{"formula": "AlNbC2", "sg": "R-3m", "xc": "mBEEF", "near-Fermi-level density of states (DOS, window half-width ≈ 0.2 eV) [states/eV per atom]": 0.155, "mean Fermi velocity ⟨vF⟩ [10⁵ m/s]": 7.255}
{"formula": "(100) Ba2 O1 surface", "sg": "P4/nmm, tetragonal", "case": "thickness t = 10.1 Å", "xc": "DFT-HSE06", "remark": "doubtful", "near-Fermi-level density of states (DOS, window half-width ≈ 0.2 eV) [states/eV per atom]": 0.663}
{"formula": "Ag8 Sc1 Zn2", "case": "thin film exposing the (110) face, film thickness ~8 Å, plane indexed on the ordered lattice, Cd replacing the outermost Ag atoms", "xc": "rev-vdW-DF2", "near-Fermi-level density of states (DOS, window half-width ≈ 0.2 eV) [states/eV per atom]": 0.457}
{"formula": "YRuCo2Ga4", "sg": "R-3m", "case": "(10-10) surface, 4.7 Å film", "xc": "DFT-HSE06", "near-Fermi-level density of states (DOS, window half-width ≈ 0.2 eV) [states/eV per atom]": 0.292, "degree of spin polarisation around EF [%]": 11.25, "largest local spin magnetic moment μ_spin [μB]": 1.857}
{"formula": "VCr", "sg": "Fd-3m", "case": "(111) surface, 10.0 Å film", "xc": "DFT (LDA)", "near-Fermi-level density of states (DOS, window half-width ≈ 0.2 eV) [states/eV per atom]": 1.100}
{"formula": "HfBiTe", "sg": "R-3m", "case": "sheet, 4 layers", "xc": "r2SCAN+D3(BJ)", "near-Fermi-level density of states (DOS, window half-width ≈ 0.2 eV) [states/eV per atom]": 0.412}
{"formula": "(110) O1 Sc4 surface", "sg": "Cmce, orthorhombic", "case": "thickness t = 11.2 Å", "xc": "DFT-PBEsol", "near-Fermi-level density of states (DOS, window half-width ≈ 0.2 eV) [states/eV per atom]": 1.546}
{"formula": "Pd8Si2P", "sg": "C2/m", "case": "(110) surface, 11.6 Å film", "xc": "DFT-PBEsol", "near-Fermi-level density of states (DOS, window half-width ≈ 0.2 eV) [states/eV per atom]": 0.377}